DFT results

La2AgZn16 [R3m, #160] was studied in DFT-r2SCAN, where its unscreened Drude ħω_p equals 3.60 eV, its lowest plasmon energy equals 12.20 eV, its LSPR quality factor −ε′/ε″ (λ = 633 nm) equals 0.18, its solar-weighted absorptance of an optically thick sample equals 33 %, its light transmittance τ_v of a 10 nm layer equals 14 % and its width of the hyperbolic region equals 0.00 eV.
Within DFT-r2SCAN, Mg14NiCu [Amm2, #38] is found to have an unscreened Drude ħω_p of 5.59 eV, a minimum principal-axis bare plasma energy ħω_p,min of 5.34 eV, a lowest plasmon energy of 11.20 eV, a LSPR quality factor −ε′/ε″ (λ = 633 nm) of 1.8, a solar-weighted absorptance of an optically thick sample of 17 % and a light transmittance τ_v of a 10 nm layer of 19 %.
Sc2IrPtGa4 [Amm2, #38] was studied in DFT-r2SCAN, where its unscreened Drude ħω_p equals 4.45 eV, its minimum principal-axis bare plasma energy ħω_p,min equals 3.88 eV, its lowest plasmon energy equals 16.03 eV, its LSPR quality factor −ε′/ε″ (λ = 633 nm) equals 0.17, its solar-weighted absorptance of an optically thick sample equals 43 % and its light transmittance τ_v of a 10 nm layer equals 28 %.
Within DFT-r2SCAN, SrAu2In2 [Pnma] is found to have an unscreened Drude ħω_p of 3.87 eV, a minimum principal-axis bare plasma energy ħω_p,min of 3.38 eV, a lowest plasmon energy of 11.05 eV, a LSPR quality factor −ε′/ε″ (λ = 633 nm) of 0.96, a solar-weighted absorptance of an optically thick sample of 32 % and a light transmittance τ_v of a 10 nm layer of 36 %.
Mn3SnC [Pm-3m, #221] was studied in DFT-r2SCAN, where its unscreened Drude ħω_p equals 2.54 eV, its lowest plasmon energy equals 15.99 eV, its solar-weighted absorptance of an optically thick sample equals 46 %, its light transmittance τ_v of a 10 nm layer equals 26 % and its avg. Im ε_inter for λ from 800 to 2500 nm equals 37.
La2Pd3Al4Ge [P-4m2] was studied in DFT-r2SCAN, where its unscreened Drude ħω_p equals 3.98 eV, its minimum principal-axis bare plasma energy ħω_p,min equals 2.22 eV, its lowest plasmon energy equals 13.24 eV, its LSPR quality factor −ε′/ε″ (λ = 633 nm) equals 0.19, its solar-weighted absorptance of an optically thick sample equals 39 % and its light transmittance τ_v of a 10 nm layer equals 26 %.
Within DFT-r2SCAN, CuGe [P6_3/mmc, #194] is found to have an unscreened Drude ħω_p of 8.65 eV, a minimum principal-axis bare plasma energy ħω_p,min of 7.99 eV, a lowest plasmon energy of 16.78 eV, a LSPR quality factor −ε′/ε″ (λ = 633 nm) of 1.3, a solar-weighted absorptance of an optically thick sample of 19 % and a light transmittance τ_v of a 10 nm layer of 15 %.
YPt2AlSi [P4/nmm] was studied in DFT-r2SCAN, where its unscreened Drude ħω_p equals 4.93 eV, its minimum principal-axis bare plasma energy ħω_p,min equals 3.99 eV, its lowest plasmon energy equals 17.43 eV, its LSPR quality factor −ε′/ε″ (λ = 633 nm) equals 0.64, its solar-weighted absorptance of an optically thick sample equals 38 % and its light transmittance τ_v of a 10 nm layer equals 42 %.